Simulation summary

MgTl2SnTe4 [#121] was studied in r2SCAN, where its a-axis length equals 8.659 Å and its unit-cell parameter c equals 7.205 Å.

Iron on the indium site in InGaZnO4 [#160] (1 out of 4) was studied in HSE06, where its calculated largest gap near E_F equals 3.135 eV, its calculated ε(lowest unoccupied) − ε(highest occupied) equals 3.135 eV, its total magnetic moment per cell equals 5 μ_B and its maximum site-projected spin moment equals 4.235 μ_B. Measurements on undoped InGaZnO4 (phase not stated) find a band gap of 3.4 eV.